Within LDA, cubic Ba4O3 [P-43m] (+3.6% biaxial strain in the (111) plane) is found to have a cell volume per atom of 30.4 Å^3/atom.
Within PBEsol, Li2LaAgI6 [P-3m1] is found to have a computed energy gap of 2.75 eV.
Within HSE06, tetragonal W2NbZrGe2 [P4mm] (remark: without LO-TO splitting) is found to have a highest Γ-point phonon frequency of 267 1/cm.
Within r²SCAN, orthorhombic AlGa2ScN4 [Pmm2] (+2% uniaxial strain along [100]) is found to have a distance from aluminum to the furthest atom in its first coordination sphere of 1.937 Å and a mean lateral strain ε_lat of -0.562 %.
Within optPBE-vdW, orthorhombic Pd2Au3Ni3 [C222] is found to have a heat of formation of 0.06 eV atom⁻¹.
Within r²SCAN, tetragonal Cu2PtMg [P4/mmm] is found to have a phonon-limited in-plane resistivity ρab at 300 K of 3.567 μΩ-cm, a phonon-limited electrical resistivity ρc at 300 K of 6.211 μΩ-cm, a total EPC strength λ of 0.127 and an electron mean free path (EMFP) at 300 K of 34.17 nm.
Within r²SCAN, orthorhombic GaSc2N3 [Immm] is found to have a cell volume per atom of 10.9 Å^3/atom.
Within HSE06, BeCd3O4 [I-42m] (on the lattice of BeZn3O4) is found to have a computed energy gap of 1.76 eV.
triclinic Al2AgCuS2Se2 [P1] was studied in evGW0@r2SCAN, where its computed minimum direct band gap equals 2.381 eV.
trigonal Be2LiKP2 [P-3m1] was studied in PET-MAD-S 1.6 (machine-learned potential), where its elastic stiffness coefficient c44 equals 27.17 GPa, its Poisson's ratio (Hill) equals 0.192, its longitudinal sound velocity vl (polycrystalline) equals 7.557 km/s, its shear sound speed (polycrystalline) equals 4.665 km/s and its θD from elastic constants equals 592.6 K.
Within BEEF-vdW, tetragonal TaTiSe [P4/nmm] is found to have a cell volume per atom of 19.3 Å^3/atom.
monoclinic Ga2AlInSc2N6 [Pm] was studied in r2SCAN+D3(BJ)-ATM, where its formation energy referenced to the Pm phases of Sc2InGa3N6 and Sc2InAl3N6 equals 8.419 meV per atom.
monoclinic Ni3Pt6Co2Fe [C2/m] was studied in PBEsol, where its magnetic moment per atom equals 0.96 Bohr magnetons per atom.
Within r²SCAN, rhombohedral Pd3PtSr2 [R-3m] (-0.8% biaxial strain in the (10-10) plane) is found to have a cell volume per atom of 19.9 Å^3/atom.
Within PBEsol, HfRhPtAl [I-4m2] is found to have a mean density of states in a window of roughly ±0.2 eV centred on EF of 0.198 states/eV per atom, an average band velocity magnitude at EF of 3.931 10⁵ m/s, a Voigt–Reuss–Hill shear modulus of 61.96 GPa, a Hill-averaged Young's modulus of 168.9 GPa, an elastic stiffness coefficient c11 of 235.2 GPa and an elastic stiffness coefficient c12 of 192.7 GPa.
Within r2SCAN+rVV10, tetragonal Cu2SrBa3O4Se2 [I4mm] is found to have a mean density of states in a window of roughly ±0.4 eV centred on EF of 0.340 states/eV per atom and a formation energy referenced to the P4/mmm phases of Ba2CuO2Se and Sr2CuO2Se of 5.825 meV per atom.
Within HSE06, hexagonal Cu3Zr [P63/mmc] is found to have a heat of formation of -0.03 eV atom⁻¹.
tetragonal ZnPt2Sc3 [P4/mmm] was studied in PBEsol, where its cell volume per atom equals 17.5 Å^3/atom.
orthorhombic GaAu2MgCa [F222] was studied in HSE06, where its cell volume per atom equals 21.5 Å^3/atom.
Within HSE06, tetragonal Ti2YGe2 [I4/mmm] (remark: without LO-TO splitting) is found to have a highest Γ-point phonon frequency of 309 1/cm.
tetragonal strontium acetylide (-1.2% biaxial strain in the (110) plane) was studied in SevenNet-l3i5 (machine-learned potential), where its E(ε) − E(0) equals 2.455 meV per atom and its mean in-plane stress σ∥ (positive = tensile) equals -1.740 GPa.
orthorhombic CdZn3Cu2Ru2 [Fmmm] was studied in vdW-DF3-opt1, where its computed energy gap equals 0.00 eV.
Within PBEsol, tetragonal Cu2SrO2 [I41/amd] (+1% uniaxial strain along [001]) is found to have an E(ε) − E(0) of 0.613 meV per atom and a longitudinal stress in uniaxial tension (+) or compression (−) of 1.368 GPa.
Within MS1, tetragonal caesium azide [P4/mmm] is found to have a cell volume per atom of 23.8 Å^3/atom.